Computed values

Calculations on a pair made of a carbon interstitial defect and substitutional gold in Si (charge -2, Cs symmetry, local vibrational mode: the 2nd highest of 2) with r2SCAN yield a fraction of the mode's kinetic energy localized on the defect's C atom of 0.72, a squared amplitude of the normalized mass-weighted eigenvector on a Si atom 1.82 Å from the defect C of 0.18, a squared amplitude of the normalized mass-weighted eigenvector on a Si atom 1.85 Å from the defect C of 0.09 and an angle of the mode eigenvector to a ⟨100⟩ axis at the defect's carbon atom of 21 deg. Calculations on phosphorus incorporated on the hafnium sublattice in monoclinic HfO2 (P21/c) (charge -1, C1 symmetry, local vibrational mode: the only one) with r2SCAN (remark: may lie within the host's longitudinal optical band) yield a mode kinetic energy fraction on O at 1.65 Å from the defect's P of 0.33, a mode kinetic energy fraction on O at 1.66 Å from the defect's P of 0.32, a fraction of the mode's kinetic energy localized on the defect's P atom of 0.14 and a mode kinetic energy fraction on O at 1.69 Å from the defect's P of 0.08. Calculations on a pair made of boron incorporated on the silicon sublattice and boron incorporated on the silicon sublattice in quartz (O2Si) (P3221) (charge -1, C1 symmetry, local vibrational mode: the 2nd highest of 3, shared by the defect's B and B, in a phonon gap) with r2SCAN (remark: may lie within the host's longitudinal optical band) yield a fractional contribution to the mode's kinetic energy from the defect boron atom whose nearest oxygen neighbour is further away of 0.38, a mode kinetic energy fraction on the defect B with the shorter nearest-neighbor B–O distance of 0.15, a fraction of the mode's kinetic energy on a nearby Si atom (larger contribution of 2 such atoms) of 0.11, a fractional contribution of a nearby silicon atom to the kinetic energy of the mode (lesser of 2 such contributions) of 0.06, a mode kinetic energy fraction on O at 1.44 Å from the defect's B of 0.05 and a mode kinetic energy fraction on O at 1.45 Å from the defect's B of 0.03. Calculations on Ti on Si's site next to interstitial H in 4H-SiC (P63mc) (4H polytype, charge -1, Cs symmetry, local vibrational mode: the highest of 3, mainly a stretch of Ti-H) with r2SCAN yield a fraction of the mode's kinetic energy localized on the defect's H atom of 0.98 and a vibration angle of the defect's H atom with respect to the c-axis of 66 deg. With r2SCAN, we obtain for a pair made of sulfur incorporated on the nitrogen sublattice and iron incorporated on the gallium sublattice in GaN (charge +1, C3v symmetry, local vibrational mode: the 2nd highest of 2, 2-fold degenerate, in a phonon gap) a fraction of the mode's kinetic energy localized on the defect's S atom of 0.76, a fraction of the mode's kinetic energy on a Ga atom 2.25 Å from the defect's S atom (largest fraction among 3 such atoms) of 0.08, a 2nd highest kinetic energy distribution (KED) fraction among the 3 gallium atoms 2.25 Å from the defect's sulfur of 0.07 and a fraction of the mode's kinetic energy on a Ga atom 2.25 Å from the defect's S atom (3rd largest fraction among 3 such atoms) of 0.07.